First-principles data

r2SCAN run on CaPd6Zn5 [Cmmm, orthorhombic] finished: occupation n_4d per Pd atom = 9.6, occupied Pd 4d band center relative to the Fermi level = -3.24 eV, occupation n_3d per Zn atom = 10, occupied Zn 3d band center relative to the Fermi level = -7.47 eV
r2SCAN+rVV10 run on Ba2ZnCoO2Te2 [P3m1, trigonal] finished: occupation n_2p per O atom = 5.3, occupied O 2p band centre relative to the VBM = -2.68 eV, occupation n_5s per Te atom = 1.8, occupied Te 5s band centre relative to the VBM = -10.89 eV, occupation n_5p per Te atom = 5.1, occupied Te 5p band centre relative to the VBM = -2.40 eV
r2SCAN+rVV10 run on C12H10CuN2O8 [P-1, triclinic] finished: occupation n_2p per C atom = 2.4, occupied C 2p band centre relative to the VBM = -5.65 eV, occupation n_2p per O atom = 4.8, occupied O 2p band centre relative to the VBM = -4.58 eV
r2SCAN run on YRhPdGe2 [P4/nmm] finished: occupation n_4s per Ge atom = 1.4, occupied Ge 4s band center relative to the Fermi level = -9.22 eV, occupation n_4p per Ge atom = 2.8, occupied Ge 4p band center relative to the Fermi level = -3.71 eV
r2SCAN run on Ta3Nb3B4 [Amm2] finished: occupation n_5d per Ta atom = 3.9, occupied Ta 5d band center relative to the Fermi level = -2.73 eV, occupation n_4d per Nb atom = 4.2, occupied Nb 4d band center relative to the Fermi level = -2.42 eV, occupation n_2p per B atom = 2.6, occupied B 2p band center relative to the Fermi level = -3.53 eV
r2SCAN run on Y2ScIn [Imm2, orthorhombic] finished: occupation n_5p per In atom = 2.5, occupied In 5p band center relative to the Fermi level = -1.93 eV
r2SCAN run on Cs3ReH8 [I-42m, tetragonal] finished: occupation n_5p per Cs atom = 6.0, occupied Cs 5p band centre relative to the VBM = -9.88 eV, occupation n_5d per Re atom = 6.3, occupied Re 5d band centre relative to the VBM = -2.74 eV, occupation n_1s per H atom = 1.3, occupied H 1s band centre relative to the VBM = -3.69 eV
r2SCAN run on Zr2Ir2Ga [Immm, orthorhombic] finished: occupation n_4d per Zr atom = 2.9, occupied Zr 4d band center relative to the Fermi level = -2.62 eV, occupation n_5d per Ir atom = 8.0, occupied Ir 5d band center relative to the Fermi level = -3.23 eV, occupation n_4s per Ga atom = 1.2, occupied Ga 4s band center relative to the Fermi level = -7.44 eV
r2SCAN run on CuNiCr4Se8 [F-43m] finished: occupation n_3d per Cu atom = 9.7, occupied Cu 3d band center relative to the Fermi level = -2.18 eV, occupation n_3d per Ni atom = 8.6, occupied Ni 3d band center relative to the Fermi level = -2.34 eV, occupation n_3d per Cr atom = 4.8, occupied Cr 3d band center relative to the Fermi level = -2.20 eV
r2SCAN run on Sm2SiO4Te [P21/c] finished: occupation n_5s per Te atom = 1.7, occupied Te 5s band centre relative to the VBM = -10.25 eV, occupation n_5p per Te atom = 4.7, occupied Te 5p band centre relative to the VBM = -1.70 eV
r2SCAN run on NbV5Cr6 [Immm, orthorhombic] finished: occupation n_4d per Nb atom = 4.4, occupied Nb 4d band center relative to the Fermi level = -2.28 eV, occupation n_3d per V atom = 3.9, occupied V 3d band center relative to the Fermi level = -1.54 eV, occupation n_3d per Cr atom = 5.2, occupied Cr 3d band center relative to the Fermi level = -1.63 eV
r2SCAN run on Ti2FeRhSb2 [R3m, rhombohedral] finished: occupation n_5s per Sb atom = 1.5, occupied Sb 5s band center relative to the Fermi level = -10.24 eV, occupation n_5p per Sb atom = 3.7, occupied Sb 5p band center relative to the Fermi level = -3.66 eV